Simulation summary

hybrid DFT (HSE06) run on bixbyite indium oxide, Au diffusing interstitially, path: the lowest for long-range travel, charge +1 (remark: not checked against measurements) finished: lowest principal value of the saddle's elastic dipole less the ground state's orientation average (positive if it expands the crystal) = -2.7 eV, middle principal value of the saddle's elastic dipole less the ground state's orientation average (positive if it expands the crystal) = 5.1 eV, highest principal value of the saddle's elastic dipole less the ground state's orientation average (positive if it expands the crystal) = 10.9 eV
DFT (PBEsol) run on fcc Ir (Fm-3m), Cr migration by the vacancy mechanism, path: the lowest for long-range travel, on Ir's site, paired with a vacancy of Ir (remark: a rival form or path lies close; this method missed its lab check) finished: lowest principal value of the saddle's elastic dipole less the ground state's orientation average (positive if it expands the crystal) = 0.3 eV, middle principal value of the saddle's elastic dipole less the ground state's orientation average (positive if it expands the crystal) = 4.9 eV, highest principal value of the saddle's elastic dipole less the ground state's orientation average (positive if it expands the crystal) = 16.6 eV